{"compound": "Ru (0001), bare", "system": "reaction Ru(dmbd)(CO)3 → Ru(dmbd)(CO)2* + CO* (Ru(dmbd)(CO)3 = tricarbonyl(2,3-dimethylbutadiene)ruthenium) at a full inhibitor layer of butanal (bound by butanal → C4H7O* + ½ H2; 3.8 per nm²), 1.57 nm² surface unit cell, gas-phase pressure of 10 Pa", "method": "transition-state theory on optB88-vdW//r²SCAN+rVV10", "remark": "not checked against measurements; an unconfirmed saddle; the inhibitors move aside, over an unknown barrier; the product can fall back, so it assumes a further step that takes 1 s; the top may be a constrained point on the way into the layer; with estimated vibrations", "log10 of the net rate per site in s⁻¹ at 150 °C, ignoring competing reactions": -9.5, "log10 of the net rate per site in s⁻¹ at 250 °C, ignoring competing reactions": -8.3, "log10 of the net rate per site in s⁻¹ at 350 °C, ignoring competing reactions": -8.7}
{"compound": "bare Cu(111)", "system": "reaction [C6H6N]* + Hf(OiPr)4 → OiPr* + [C6H6N]Hf(OiPr)3 (Hf(OiPr)4 = tetraisopropoxohafnium) at a full inhibitor layer of aniline (bound by aniline → C6H6N* + ½ H2; 5.4 per nm²), 1.48 nm² cell, gas at 10 Pa", "method": "transition-state theory on r²SCAN+rVV10", "remark": "not checked against measurements; a surface atom is drawn up, over an unknown barrier; an inhibitor lifts off the surface, over an unknown barrier; an unconfirmed saddle; with estimated vibrations", "log10 of the net rate per site in s⁻¹ at 150 °C, ignoring competing reactions": -29.0, "log10 of the net rate per site in s⁻¹ at 250 °C, ignoring competing reactions": -23.1, "log10 of the net rate per site in s⁻¹ at 350 °C, ignoring competing reactions": -19.1}
{"compound": "amorphous Si3N4 with 4.3 NH2 and 4.3 NH per 100 Å² of surface", "system": "reaction N-H* + Ru(tmm)(CO)3 → N-Ru(CO)3(tmm·H)* (Ru(tmm)(CO)3 = tricarbonyl(trimethylenemethane)ruthenium) at a full inhibitor layer of CF3COOH (bound by CF3COOH + NH2* → C2O2F3* + NH3; 3.4 per nm²), 1.16 nm² surface unit cell, gas-phase pressure of 10 Pa", "method": "transition-state theory on optB88-vdW//r²SCAN+rVV10", "remark": "not checked against measurements; from a constrained structure, not a true saddle; its edge-sharing tetrahedra may be unusually reactive; one patch of a glass that a learned potential made; the product can fall back, so it assumes a further step that takes 1 s; the slab has a lower form; the true top may be higher; with estimated vibrations", "log10 of the net rate per site in s⁻¹ at 150 °C, ignoring competing reactions": -19.3, "log10 of the net rate per site in s⁻¹ at 250 °C, ignoring competing reactions": -18.2, "log10 of the net rate per site in s⁻¹ at 350 °C, ignoring competing reactions": -17.4}
{"compound": "OH-terminated amorphous HfO2 (6.7 OH nm⁻²)", "system": "reaction [C6H5S]* + Hf(NMe2)4 → NMe2* + [C6H5S]Hf(NMe2)3 (Hf(NMe2)4 = tetrakis(dimethylamido)hafnium) at a full inhibitor layer of benzenethiol (bound by PhSH + OH* → C6H5S* + H2O; 4.2 per nm²), 1.19 nm² surface unit cell, gas-phase pressure of 10 Pa", "method": "transition-state theory on ωB97M-V//r²SCAN+rVV10", "remark": "not checked against measurements; from a constrained structure, not a true saddle; one patch of a glass that a learned potential made; with estimated vibrations", "log10 of the net rate per site in s⁻¹ at 150 °C, ignoring competing reactions": -25.0, "log10 of the net rate per site in s⁻¹ at 250 °C, ignoring competing reactions": -21.7, "log10 of the net rate per site in s⁻¹ at 350 °C, ignoring competing reactions": -19.4}
{"compound": "methylated a-SiO2 slab modeling SiOCH, bearing 2.8 Si-CH3 groups and 1.4 OH groups per nm²", "system": "reaction O-H* + Ir(acac)3 → O-Ir(acac)2* + Hacac (Ir(acac)3 = tris(acetylacetonato)iridium) at a full inhibitor layer of (dimethylamino)trimethylsilane (bound by SiMe3(NMe2) + H* → SiC3H9* + C2H7N; 0.7 per nm²), 1.45 nm² surface unit cell, gas-phase pressure of 10 Pa", "method": "transition-state theory on optB88-vdW//r²SCAN+rVV10", "remark": "not checked against measurements; crowded by its periodic images; one patch of a glass that a learned potential made; the product can fall back, so it assumes a further step that takes 1 s; the slab may have a lower form; with estimated vibrations", "log10 of the net rate per site in s⁻¹ at 150 °C, ignoring competing reactions": -22.2, "log10 of the net rate per site in s⁻¹ at 250 °C, ignoring competing reactions": -19.8, "log10 of the net rate per site in s⁻¹ at 350 °C, ignoring competing reactions": -16.6}
{"compound": "W (110), bare", "system": "reaction Mo(cht)(CO)3 → C10H7MoO3* + H* (by C-H scission; Mo(cht)(CO)3 = tricarbonyl(cycloheptatriene)molybdenum), 1.13 nm² surface unit cell, gas-phase pressure of 10 Pa", "method": "transition-state theory on optB88-vdW//r²SCAN+rVV10", "remark": "r2SCAN+rVV10 missed its lab check on sticking probabilities; the adsorbed molecule has a nearly broken bond", "log10 of the net rate per site in s⁻¹ at 150 °C, ignoring competing reactions": 4.2, "log10 of the net rate per site in s⁻¹ at 250 °C, ignoring competing reactions": 4.1, "log10 of the net rate per site in s⁻¹ at 350 °C, ignoring competing reactions": 4.1, "log10 of the net rate per site in s⁻¹ at 450 °C, ignoring competing reactions": 4.1}
{"compound": "Cu2O(100) with 5.6 bridging OH per nm² (a model of copper's native oxide)", "system": "reaction [C4H9S]* + MoCl5 → Cl* + [C4H9S]MoCl4 at a full inhibitor layer of butanethiol (bound by BuSH + OH* → C4H9S* + H2O; 5.6 per nm²), 1.43 nm² cell, gas at 10 Pa", "method": "transition-state theory on HSE06-D3(BJ)//r²SCAN+rVV10", "remark": "not checked against measurements; a higher saddle may lie on the way; a surface atom is drawn up, over an unknown barrier; from a constrained structure, not a true saddle; includes a rearrangement of the surface; its electronic state is in doubt; other bonds change too; the adsorbed precursor is ionized, so this holds only at about one per cell; the top may be a constrained point on the way into the layer; with estimated vibrations", "log10 of the net rate per site in s⁻¹ at 250 °C, ignoring competing reactions": -18.1, "log10 of the net rate per site in s⁻¹ at 400 °C, ignoring competing reactions": -14.0, "log10 of the net rate per site in s⁻¹ at 550 °C, ignoring competing reactions": -11.3}
{"compound": "bare TiN(100)", "system": "reaction [C2H3O2]* + MoO2Cl2 → Cl* + [C2H3O2]MoO2Cl* at a full inhibitor layer of acetic acid (bound by AcOH → C2H3O2* + ½ H2; 5.6 per nm²), 1.78 nm² cell, gas at 10 Pa", "method": "transition-state theory on r²SCAN+rVV10", "remark": "not checked against measurements; from a constrained structure, not a true saddle; in the adsorbed product the ligand only bridges to the surface; the adsorbed precursor is ionized, so this holds only at about one per cell; the product can fall back, so it assumes a further step that takes 1 s; with estimated vibrations", "log10 of the net rate per site in s⁻¹ at 250 °C, ignoring competing reactions": -14.0, "log10 of the net rate per site in s⁻¹ at 400 °C, ignoring competing reactions": -14.3, "log10 of the net rate per site in s⁻¹ at 550 °C, ignoring competing reactions": -14.4}
{"compound": "Pt (111), bare", "system": "reaction HfCl4 → HfCl3* + Cl* at a full inhibitor layer of acetic acid (bound by AcOH → C2H3O2* + ½ H2; 7.2 per nm²), less one molecule per cell,, 1.67 nm² surface unit cell, gas-phase pressure of 10 Pa", "method": "transition-state theory on optB88-vdW//r²SCAN+rVV10", "remark": "not checked against measurements; an inhibitor lifts off the surface, over an unknown barrier; includes a rearrangement of the surface; the inhibitors move aside, over an unknown barrier; the product can fall back, so it assumes a further step that takes 1 s; with estimated vibrations", "log10 of the net rate per site in s⁻¹ at 150 °C, ignoring competing reactions": 4.1, "log10 of the net rate per site in s⁻¹ at 250 °C, ignoring competing reactions": 1.6, "log10 of the net rate per site in s⁻¹ at 350 °C, ignoring competing reactions": -0.6}
{"compound": "OH-terminated amorphous Al2O3 (7.2 OH nm⁻²)", "system": "reaction C5HF6O2* + H2 → Hhfac + H* at a full inhibitor layer of hexafluoroacetylacetone (enol) (bound by Hhfac + OH* → C5HO2F6* + H2O; 2.7 per nm²), 1.11 nm² surface unit cell, gas-phase pressure of 10 Pa", "method": "transition-state theory on rev-vdW-DF2//r²SCAN+rVV10", "remark": "r2SCAN+rVV10 missed its lab check on layers' densities and losses; one patch of a glass that a learned potential made; the loss may only thin the layer; the slab has a lower form", "log10 of the net rate per site in s⁻¹ at 150 °C, ignoring competing reactions": -18.3, "log10 of the net rate per site in s⁻¹ at 250 °C, ignoring competing reactions": -14.3, "log10 of the net rate per site in s⁻¹ at 350 °C, ignoring competing reactions": -11.6, "log10 of the net rate per site in s⁻¹ at 450 °C, ignoring competing reactions": -9.6}
{"compound": "Mo (110), bare", "system": "reaction Hf(NMe2)4 → C8H23HfN4* + H* (by C-H scission; Hf(NMe2)4 = tetrakis(dimethylamido)hafnium) at a full inhibitor layer of 3-hexyne (bound by hexyne → C6H9* + ½ H2; 3.3 per nm²), 1.54 nm² surface unit cell, gas-phase pressure of 10 Pa", "method": "transition-state theory on r²SCAN+rVV10", "remark": "not checked against measurements; a product has no bond to the surface, and might desorb; assumes that the H is carried off; with estimated vibrations", "log10 of the net rate per site in s⁻¹ at 150 °C, ignoring competing reactions": -22.6, "log10 of the net rate per site in s⁻¹ at 250 °C, ignoring competing reactions": -19.5, "log10 of the net rate per site in s⁻¹ at 350 °C, ignoring competing reactions": -17.3}